Computed values

Crystal, System, Functional, Effective coordination of N atoms, Average bond length of N [Å]
B3-type GaN with cation-site occupancies of 37.5% Zn and 12.5% W, "relaxed lattice parameters and positions (zero stress), one Ga24Zn18W6N48 SQS, no configurational averaging", r2SCAN+rVV10, 3.7, 1.952
"layered hexagonal phase of GaN containing calcium at 8.33% and zirconium at 8.33% of the cation sites, constrained to stay flat", "epitaxially strained to the (0001) plane of the wurtzite phase at 0% biaxial strain, single Ga40Ca4Zr4N48 SQS", r2SCAN+rVV10, 3.0, 1.887
zinc blende GaN with Li on 4.17% of the cation sites and Hf on 8.33% of the cation sites, "stress-free, one quasi-random Ga42Hf4Li2N48 cell", r2SCAN+rVV10, 3.9, 1.958
B/La co-doped rocksalt AlN with 4.17% B and 4.17% La on the cation sites, "relaxed lattice parameters and positions (zero stress), one Al44B2La2N48 SQS, no configurational averaging", r2SCAN+rVV10, 4.8, 1.958
B3-type AlN with cation-site occupancies of 6.25% Mg and 2.08% Mo, "relaxed lattice parameters and positions (zero stress), one Al44Mg3MoN48 SQS, no configurational averaging", r2SCAN+rVV10, 3.9, 1.897
"layered hexagonal phase of AlN containing strontium at 12.5% and silicon at 12.5% of the cation sites, constrained to stay flat", "relaxed lattice parameters and positions (zero stress), one Al36Sr6Si6N48 SQS, no configurational averaging", r2SCAN+rVV10, 3.7, 1.923
"layered hexagonal phase of GaN containing beryllium at 12.5% and hafnium at 12.5% of the cation sites, constrained to stay flat", "relaxed lattice parameters and positions (zero stress), one Ga36Be6Hf6N48 SQS, no configurational averaging", r2SCAN+rVV10, 3.4, 1.924
"layered hexagonal phase of AlN containing gallium at 4.17% and lanthanum at 4.17% of the cation sites, constrained to stay flat", "relaxed lattice parameters and positions (zero stress), one Al44Ga2La2N48 SQS, no configurational averaging", r2SCAN+rVV10, 4.3, 1.951
"layered hexagonal phase of AlN containing zinc at 8.33% and zirconium at 8.33% of the cation sites, constrained to stay flat", "epitaxially strained to the (0001) plane of the wurtzite phase at -1% biaxial strain, single Al40Zn4Zr4N48 SQS", r2SCAN+rVV10, 3.3, 1.827
"layered hexagonal phase of AlN containing magnesium at 16.7% and titanium at 16.7% of the cation sites, constrained to stay flat", "epitaxially strained to the (0001) plane of the wurtzite phase at 0% biaxial strain, single Al32Mg8Ti8N48 SQS", r2SCAN+rVV10, 3.7, 1.872
Li/Si co-doped rocksalt GaN with 8.33% Li and 16.7% Si on the cation sites, "relaxed lattice parameters and positions (zero stress), one Ga36Si8Li4N48 SQS, no configurational averaging", r2SCAN+rVV10, 5.3, 2.044
"layered hexagonal phase of AlN containing beryllium at 8.33% and germanium at 8.33% of the cation sites, constrained to stay flat", "relaxed lattice parameters and positions (zero stress), one Al40Be4Ge4N48 SQS, no configurational averaging", r2SCAN+rVV10, 4.4, 1.922
B3-type GaN with cation-site occupancies of 25% Mg and 8.33% Mo, "relaxed lattice parameters and positions (zero stress), one Ga32Mg12Mo4N48 SQS, no configurational averaging", r2SCAN+rVV10, 3.8, 1.960